DFT results

compound & space group & case & theory & remark & result \\
\hline
LiScTl2F6 & Fm-3m & Cl substituting for F, 1 in 18 & HSE06 & - & mean distance from the doped site to its 2 nearest neighbours 2.540 Å; change in volume per atom 5.727 % \\
Y2Si2O7 & P2_1/m & Br at the O position (site 3 of 5), 1 in 28 & HSE06 & doubtful: a label or description may not fit the structure that was computed & mean distance from the doped site to its 2 nearest neighbours 2.500 Å \\
Ra2FeTaO6 & Fm-3m & Cl substituting for O, 1 in 24 & r²SCAN & not the ground state & mean distance from the doped site to its 2 nearest neighbours 2.461 Å; change in volume per atom 5.187 % \\
Ba2ZrSnO6 & Fm-3m & Se at the O position, 1 in 24 & r²SCAN & - & mean distance from the doped site to its 2 nearest neighbours 2.408 Å; change in volume per atom 4.217 % \\